Computed values

Q: What does ωB97M-V//ωB97X-D3(BJ) give for the gas-phase dissociation InH3(py)⁺ (in loosely held pieces) → InH3⁺ (as loosely held pieces) + pyridine (py: pyridine) (remark: not checked against measurements)?
A: The E_diss at 0 K is 3.03 eV.

Q: What does ωB97M-V//ωB97X-D3(BJ) give for the gas-phase dissociation MoO2Cl2(SMe2)⁻ → MoO2Cl2⁻ + Me2S (remark: not checked against measurements)?
A: The E_diss at 0 K is 0.22 eV.

Q: What does ωB97M-V//ωB97X-D3(BJ) give for the gas-phase dissociation ZnMe(NSi2H6)⁻ → ZnMe + NSi2H6⁻ (remark: not checked against measurements)?
A: The E_diss at 0 K is 1.26 eV.

Q: What does ωB97M-V//ωB97X-D3(BJ) give for gas-phase elimination of atomic hydrogen from TaH2F⁺ yielding TaHF⁺ (remark: not checked against measurements)?
A: The E_diss at 0 K is 2.98 eV.

Task: estimate the ωB97M-V//ωB97X-D3(BJ) result for the gas-phase dissociation ZnH2⁺ → ZnH + H⁺ (remark: not checked against measurements).
Answer: E_diss at 0 K 6.21 eV

Task: estimate the ωB97M-V//ωB97X-D3(BJ) result for the breakup of the free diatomic anion AsO⁻ into As⁻ and a neutral oxygen atom (remark: not checked against measurements).
Answer: E_diss at 0 K 5.34 eV

Q: What does ωB97M-V//ωB97X-D3(BJ) give for the gas-phase dissociation Ru(cod)(CO)2⁻ → Ru(CO)2⁻ + cod (cod: 1,5-cyclooctadiene) (remark: not checked against measurements)?
A: The E_diss at 0 K is 2.53 eV.

Task: estimate the ωB97M-V//ωB97X-D3(BJ) result for the gas-phase dissociation SiCl(NMe2)2⁺ → SiCl(NMe2) + NMe2⁺ (remark: not checked against measurements; a ground state's spin is unsure; the ion is taken intact, though it has a lower isomer).
Answer: E_diss at 0 K 4.94 eV

Task: estimate the ωB97M-V//ωB97X-D3(BJ) result for the gas-phase dissociation SnH2Me⁺ → SnH2 + CH3⁺ (remark: not checked against measurements).
Answer: E_diss at 0 K 4.40 eV

Task: estimate the ωB97M-V//ωB97X-D3(BJ) result for gas-phase elimination of atomic hydrogen from CH2FCH2F⁺ yielding CH2FCHF⁺ (parent molecule: 1,2-difluoroethane) (remark: not checked against measurements).
Answer: E_diss at 0 K 1.33 eV

Task: estimate the ωB97M-V//ωB97X-D3(BJ) result for the gas-phase dissociation BeMe2⁺ → BeMe⁺ + CH3 (remark: not checked against measurements).
Answer: E_diss at 0 K 1.79 eV

Task: estimate the ωB97M-V//ωB97X-D3(BJ) result for Cl⁺ elimination from IrClBr⁺ in vacuum to yield IrBr (remark: not checked against measurements; a ground state's spin is unsure).
Answer: E_diss at 0 K 6.95 eV

Q: What does ωB97M-V//ωB97X-D3(BJ) give for the gas-phase dissociation MoF(NH2)⁻ → Mo(NH2) + F⁻ (remark: not checked against measurements; a ground state's spin is unsure; a structure keeps a stray imaginary mode)?
A: The E_diss at 0 K is 3.07 eV.

Q: What does ωB97M-V//ωB97X-D3(BJ) give for F⁺ elimination from CF3CF2CHF2⁺ in vacuum to yield CF3CF2CHF (parent molecule: 1,1,1,2,2,3,3-heptafluoropropane) (remark: not checked against measurements)?
A: The E_diss at 0 K is 10.69 eV.

Task: estimate the ωB97M-V//ωB97X-D3(BJ) result for the gas-phase dissociation ReO2(OH)⁻ → ReO(OH) + O⁻ (remark: not checked against measurements).
Answer: E_diss at 0 K 7.16 eV

Q: What does ωB97M-V//ωB97X-D3(BJ) give for the gas-phase dissociation MgMe⁺ → Mg⁺ + CH3 (remark: not checked against measurements)?
A: The E_diss at 0 K is 2.09 eV.

Q: What does ωB97M-V//ωB97X-D3(BJ) give for gas-phase elimination of atomic hydrogen from BH2(SiH3)⁺ yielding BH(SiH3)⁺ (remark: not checked against measurements)?
A: The E_diss at 0 K is 2.20 eV.

Task: estimate the ωB97M-V//ωB97X-D3(BJ) result for the gas-phase dissociation AlMe(OH)⁻ → Al(OH) + CH3⁻ (remark: not checked against measurements).
Answer: E_diss at 0 K 2.32 eV

Task: estimate the ωB97M-V//ωB97X-D3(BJ) result for the gas-phase dissociation TiMe2⁻ → TiMe⁻ + CH3 (remark: not checked against measurements; spin-contaminated).
Answer: E_diss at 0 K 2.49 eV

Task: estimate the ωB97M-V//ωB97X-D3(BJ) result for the gas-phase dissociation SiH3(NC4H8)⁺ → SiH2(NC4H8) + H⁺ (ligand: pyrrolidino) (remark: not checked against measurements).
Answer: E_diss at 0 K 9.48 eV

Q: What does ωB97M-V//ωB97X-D3(BJ) give for the gas-phase dissociation ZnCl2(NH3)⁺ → ZnCl2⁺ + NH3 (remark: not checked against measurements)?
A: The E_diss at 0 K is 2.67 eV.

Task: estimate the ωB97M-V//ωB97X-D3(BJ) result for the gas-phase dissociation SiMe3(CH2tBu)⁺ → SiMe2(CH2tBu)⁺ + CH3 (remark: not checked against measurements).
Answer: E_diss at 0 K 1.02 eV

Q: What does ωB97M-V//ωB97X-D3(BJ) give for the dissociation of gas-phase NiS⁺ into Ni⁺ and S (remark: not checked against measurements)?
A: The E_diss at 0 K is 2.28 eV.

Task: estimate the ωB97M-V//ωB97X-D3(BJ) result for the gas-phase dissociation BH2Me⁺ → BHMe + H⁺ (remark: not checked against measurements).
Answer: E_diss at 0 K 7.11 eV